dissociation of adsorbed NH₂NH into adsorbed NHNH and H on Mo/N-terminated β-Mo₂N(001); RPBE//rev-vdW-DF2; E_a from the adsorbed reactant 0.88 eV
180° polarization domain wall on (10-10) in wurtzite-structure ZnO, IDB* zigzag inversion domain boundary, +1% biaxial strain perpendicular to the c axis; r2SCAN+rVV10 (remark: not checked against measurements; small changes of the gap are unreliable); computed bandgap (of a single domain, on the supercell's k-mesh) 1.2 eV; computed bandgap (with the walls, on the supercell's k-mesh) 1.2 eV; E_VBM − E_VBM(single domain) 0.03 eV; ΔE_CBM (vs. single domain) 0.02 eV
cubic Y2O3 (space group Ia-3), Cl on O's site, in its lowest form at each charge; HSE06 (remark: the supercell may bias an open shell's anisotropy; not checked against measurements); minimum dE_f/dε over defect orientations for biaxial tensile strain in the (001) plane, charge state 0 -164 meV/%; biaxial strain coefficient of the defect formation energy ((001) plane, tensile positive), highest value over all orientations, charge state 0 -95 meV/%; lowest slope of formation energy vs. tensile strain among defect orientations, uniaxial stress along [110], charge 0 -120 meV/%; dE_f/dε for uniaxial stress ∥ [110] (ε > 0 in tension, q = 0, max. over orientations) -12 meV/%
reaction Si2H6* → 2 SiH3* on Sc/Si-terminated ScSi(010) (axes c < a < b); RPBE//rev-vdW-DF2 (remark: the barrier may be too low, as DFT didn't follow the whole path; an earlier saddle may be higher; the saddle is mainly another motion than the bond's breaking); E_a from the adsorbed reactant 0.45 eV; transition-state level on the energy profile, with the gas-phase reactant as zero -0.51 eV
SiO₂ (nitrided) on SiC (4H polytype, polar planes), C atom (bonded to 3 Si at 1.81 to 1.85 Å; 1.6 Å from the defect's centre; 0.9 Å into the 4H-SiC from the interface at the C face (000-1) of 4H-SiC) at interstitial H (charge -1; 0.7 Å into the amorphous SiO2 from the interface at the C face (000-1) of 4H-SiC) in a stack; r2SCAN ΔSCF on HSE06 geometries (remark: atoms' shifts narrowly missed their lab check; one small model of the interface; the H stays a proton, with its electrons on the stack's own atoms); C 1s core-level shift relative to the mean binding energy inside defect-free 4H-SiC -1.36 eV
V_O in low-density a-InGaZnO₄ (5.24 g/cm³), 168-atom model no. 3; r2SCAN + transition-state theory (remark: a learned potential made the glass; not checked against measurements; corrected for the glass's own relaxation); trap-limited defect diffusivity at 100 °C as log10(D in cm²/s), E_F at the CBM, trapping in charge state 0 -21.2; trap-limited defect diffusivity at 200 °C as log10(D in cm²/s), E_F at the CBM, trapping in charge state 0 -16.5; trap-limited defect diffusivity at 300 °C as log10(D in cm²/s), E_F at the CBM, trapping in charge state 0 -13.5; trap-limited defect diffusivity at 400 °C as log10(D in cm²/s), E_F at the CBM, trapping in charge state 0 -11.4
the first transition state in the aqueous cleavage of the Si-O bond of Si(OSiH3)(OH)2-OSiH3 (a cluster model of SiO2) by HF with H3PO4, 3 further explicit waters, etchant at 1 mol/L, its parts already together, associative path; at this point: Si-F forms and H transfer; ωB97M-V/SMD//B3LYP-D4; Wiberg bond order between the central Si and the leaving O 0.62; partial charge on the central Si from IAO population analysis 1.90 e; net atomic charge of the leaving O from IAO population analysis -1.01 e; WBI of the forming Si–F bond 0.21
amorphous HfO₂ film surface with an areal OH density of 6.7/nm², reaction O-H* + Hf(MeCp)2Me(OMe) → O-Hf(MeCp)2(OMe)* + CH4 (Hf(MeCp)2Me(OMe) = methoxo(methyl)bis(methylcyclopentadienyl)hafnium) at a full inhibitor layer of aniline (bound by aniline + OH* → C6H6N* + H2O; 4.2 per nm²), less one molecule per cell,, 1.19 nm² periodic slab, gas held at 10 Pa; transition-state theory on optB88-vdW//r2SCAN+rVV10 (remark: not checked against measurements; a surface atom is drawn up, over an unknown barrier; an unconfirmed saddle; one patch of a glass that a learned potential made; with estimated vibrations); log10[k(250 °C)/s⁻¹] for the adsorbed precursor state reacting -11.3
unfunctionalized AlN(10-10), ordered monolayer of the thiol C18H38S (R-SH → RS* + H*, R = octadecyl, H* on a surface anion), grafting density 3.24 molecules/nm², 1 per simulation cell; BEEF-vdW on rev-vdW-DF2 geometries (remark: this kind of calculation missed its lab check; such changes were mostly too negative); work function change upon coating (vacuum level shift, no band bending) -0.82 eV
gas-phase reaction MoOF4 + Si(NH2)4 → MoO(NHSi(NH2)3)F3 + HF, second reactant: a molecular model of an amino group; surface modeled: silicon nitride; PW6B95-D3(BJ)//ωB97X-D3(BJ) (ωB97X-V for some structures) (remark: not checked against measurements; the new group bends back onto the metal, which a surface may not allow); enthalpy of reaction at 298 K -25.7 kJ/mol
methylated amorphous SiO₂ with 2.8 × 10¹⁴ Si-CH₃/cm² and 1.4 × 10¹⁴ OH/cm² (SiOCH model), reaction OctSH → C8H17S* + H* (by S-H scission, opening one of the surface's Si-O bonds; OctSH = 1-octanethiol), cell footprint 2.90 nm²; HSE06-D3(BJ)//r2SCAN+rVV10 (remark: not checked against measurements; one patch of a glass that a learned potential made; the slab may have a lower form); ΔE_rxn (separated reactants → adsorbed products) -0.75 eV
GaF₃(01-12), fivefold site, reaction Ga(acac)* + 2 F* → Ga vacancy + GaF2(acac)(g) at a top Ga atom (originally bonded to 5 F), simulation cell with a 2.01 nm² cross-section parallel to the surface; HSE06-D3(BJ)//r2SCAN+rVV10 (remark: not checked against measurements); energy to desorb the etch product 4.32 eV
gas-phase reaction Ge(OSiMe3)4 → Ge(OSiMe3)3 + OSiMe3; a collision-limit estimate on PBE0-D3(BJ) (remark: not checked against measurements); log10 of an upper bound on the high-pressure rate constant in s⁻¹ at 200 °C -29.4; log10 of an upper bound on the high-pressure rate constant in s⁻¹ at 300 °C -20.6; log10 of an upper bound on the high-pressure rate constant in s⁻¹ at 400 °C -14.4
bare NiSi(010), in the setting Pnma, whose b is the shortest axis, etch step ClF3(g) → Cl (on 1 Si) + 2 F (each on 1 Si) + F (on 2 Ni) (ClF3 breaking its Cl-F bond), 1.13 nm² cell; RPBE//r2SCAN+rVV10 (remark: not checked against measurements; the surface is metastable, as it has a lower form); reaction energy relative to the separated reactants -10.25 eV
an isolated pair of neutral N and P atoms, lowest electronic state found, the interaction energy over the bare nuclei's repulsion; scalar-relativistic r2SCAN (remark: not checked against measurements); screening function χ at an internuclear separation of 0.1 Å 0.528; screening function χ at an internuclear separation of 0.125 Å 0.464; screening function χ at an internuclear separation of 0.15 Å 0.412; screening function χ at an internuclear separation of 0.2 Å 0.333; screening function χ at an internuclear separation of 0.25 Å 0.270; screening function χ at an internuclear separation of 0.3 Å 0.217
non-crystalline Al₂SiO₅, one He atom, site of lowest insertion energy in one supercell, nearest atom of the unperturbed glass 2.96 Å from its center, tightest contact He–O 2.97 Å; r2SCAN on r2SCAN+rVV10 geometries (remark: not checked against measurements; a learned potential made the glass); dissolution energy (referenced to the free gas, negative if favorable) 0.00 eV
gas-phase dissociative ionization e⁻ + Ir(acac)(C4H6) → Ir(C4H6)⁺ + acac + 2 e⁻, acac: acetylacetonato, ligand: butadiene; B2GP-PLYP-D3(BJ)//ωB97X-D3(BJ) (remark: not checked against measurements); 0 K thermochemical limit for the reaction 11.59 eV
otherwise bare Ge(001)-2×1 surface with a full top layer of Si atoms, reaction Ge2H6(g) → GeH3* + GeH3* (dissociative adsorption; the two halves go to facing atoms of two dimer rows) at whichever two nearby dimer atoms give the lowest path (bare Si and bare Si), cell cross-section 2.56 nm² parallel to the surface; RPBE//r2SCAN+rVV10 (remark: r2SCAN+rVV10 missed its lab check on barriers; a state with two lone dangling bonds may have a lower, spin-polarized form); activation barrier relative to the adsorbed state 0.67 eV; saddle-point energy relative to the separated reactants 0.79 eV; energy barrier of the reverse step 2.05 eV; overall kinetic barrier (largest cumulative energy climb between any state and a later one) 0.79 eV
polar orthorhombic HfO₂ (space group 29) with cation-site Al at 12.5% and compensating O vacancies on 3.12% of the O sublattice, zero external stress, one Hf₂₈Al₄O₆₂ SQS supercell, one domain, index 1 for the long axis and 3 for the polar axis, pointing along P relative to fluorite; PBEsol (remark: not checked against measurements; a more distorted form of the stress-free polar phase is lower; uncertain, as one strain is very soft); d33 -5.5 pm/V; d31 -8.0 pm/V; d32 -1.2 pm/V; d15 -5.4 pm/V; d24 5.3 pm/V
gaseous GaMe(NMe3), name: methyl(trimethylamine)gallium; r2SCAN-D4//ωB97X-D3(BJ) (remark: not checked against measurements); vertical IP 6.72 eV; adiabatic ionization energy (AIE) 6.22 eV
gaseous Ru(iPrCp)2, name: bis(isopropylcyclopentadienyl)ruthenium; binary-encounter-Bethe (BEB) theory on Hartree-Fock orbitals with an ωB97M-V threshold (remark: not checked against measurements; Hartree-Fock's electronic state may differ from DFT's); total ionization cross section at an incident electron energy of 50 eV 41.1 Å²; total ionization cross section at an incident electron energy of 70 eV 43.4 Å²; total ionization cross section at an incident electron energy of 100 eV 42.2 Å²; total ionization cross section at an incident electron energy of 200 eV 33.5 Å²; total ionization cross section at an incident electron energy of 500 eV 19.6 Å²; total ionization cross section at an incident electron energy of 1000 eV 11.9 Å²
rock-salt MgO with 1 Be for Mg in 16 formula units, (001) film clamped to the lattice of TiN, space group Cm, pseudocubic axes a ≤ b; PBEsol (remark: not checked against measurements); cell parameter a 4.204 Å; unit-cell dimension b 4.204 Å; c-axis lattice constant 4.192 Å; cell volume per formula unit 18.52 Å^3; largest cell-angle deviation Δθ_max from 90° 0.2 °
gaseous CrOF, name: fluorooxochromium; binary-encounter-Bethe (BEB) theory on Hartree-Fock orbitals with an ωB97M-V threshold (remark: not checked against measurements; its ionization threshold is unsure; Hartree-Fock's electronic state may differ from DFT's); total ionization cross section at an incident electron energy of 10 eV 0.0144 Å²; total ionization cross section at an incident electron energy of 12 eV 0.0937 Å²; total ionization cross section at an incident electron energy of 15 eV 0.261 Å²; total ionization cross section at an incident electron energy of 20 eV 1.08 Å²; total ionization cross section at an incident electron energy of 30 eV 2.63 Å²; total ionization cross section at an incident electron energy of 50 eV 4.21 Å²
an isolated pair of neutral Al and V atoms, lowest electronic state found, relative to the separate atoms; scalar-relativistic LDA (remark: not checked against measurements); interaction energy ΔE_int at 0.45 Å 872.1 eV; interaction energy ΔE_int at 0.5 Å 641.9 eV; interaction energy ΔE_int at 0.6 Å 376.3 eV; interaction energy ΔE_int at 0.7 Å 240.1 eV; interaction energy ΔE_int at 0.8 Å 159.2 eV; interaction energy ΔE_int at 0.9 Å 103.3 eV